At the PBEsol level, Rh2NiGe (P4/mmm, no. 123) shows a density of states within about 0.2 eV of the Fermi level of 0.977 states/eV per atom, a mean Fermi velocity of 2.891 10⁵ m/s, a shear modulus (Hill average) of 83.68 GPa, a Young's modulus (Hill average) of 224.9 GPa, an elastic constant C11 of 353.0 GPa and an elastic constant C12 of 150.7 GPa. According to PBEsol, Ga3AlN3As (Pm, no. 6) has a density of states within about 0.2 eV of the Fermi level of 0.062 states/eV per atom. According to HSE03, MgMnCo2 (P4/mmm, no. 123) (-0.75% (001) biaxial strain) (remark: doubtful: it relaxed to a cell whose proportions differ from the given one's by over 8%) has a density of states within about 0.2 eV of the Fermi level of 0.448 states/eV per atom, a spin polarisation near the Fermi level of -33.17 %, a largest spin moment on one atom of 4.101 μB, an energy relative to the unstrained cell of 0.512 meV/atom and a mean in-plane stress, positive in tension of -0.848 GPa. According to r2SCAN+SOC, Pt5Pd (Cmmm, no. 65) has a density of states within about 0.2 eV of the Fermi level of 1.570 states/eV per atom.